{"compound": "product complex of the gas-phase protolysis ScCp2Cl + HI → ScCp2I + HCl", "system": "singlet", "method": "ωB97X-D3(BJ)", "d(Sc–Cl) for the bond broken by the reaction [angstrom]": 2.80, "Sc–Cl Mayer BO (bond cleaved in the reaction)": 0.40, "d(H–I) for the bond broken by the reaction [angstrom]": 2.34, "H–I Mayer BO (bond cleaved in the reaction)": 0.17, "d(Sc–I) for the bond formed by the reaction [angstrom]": 2.82, "Mayer bond order of the Sc–I bond formed in the reaction": 0.79}